Computed values

a-InGaZnO₄ at a low density of 5.53 g/cm³, O atom (bonded to 2 Ga and 1 Zn; 3.93 Å from the defect) at an O vacancy (charge +2; the missing O was bonded to 3 Ga and 1 Zn; nearest metals Ga at 2.1 Å, Zn at 2.3 Å, Ga at 2.4 Å, Ga at 2.4 Å and Ga at 3.1 Å); HSE06 on r2SCAN geometries (remark: such values missed their lab check; a learned potential made the glass); ¹⁷O quadrupolar coupling constant C_Q 5.52 MHz